DFT results

low-density amorphous InGaZnO4 (4.75 g/cm³), In atom (neighbours O at 1.99, 2.03, 2.07 and 2.14 Å; nearest metal Ga at 2.89 Å), defect-free, melt-quenched sample 7 by HSE06 ΔSCF on r2SCAN geometries (remark: not checked against measurements; a learned potential made the glass) -> In 3d chemical shift in binding energy, referenced to the average of all In sites in the defect-free film 0.42 eV